Calculated properties

a bilayer of BiTeI (Te-Bi-I from the bottom) in AbC AcB stacking, sites lettered from the bottom, anions in capitals / rev-vdW-DF2 (remark: not checked against measurements) / absolute VBM position (referenced to the vacuum above): -6.069 eV / conduction band minimum relative to the top vacuum level: -4.873 eV
single GaSe-type AlS layer on a single HfS2 layer in antiparallel orientation and AbC AccA registry, stacking written from the bottom layer up, anion sites capitalized, lattice mismatch fully accommodated by strain / LDA (remark: not checked against measurements) / absolute VBM position (referenced to the vacuum above): -6.261 eV / conduction band minimum relative to the top vacuum level: -5.423 eV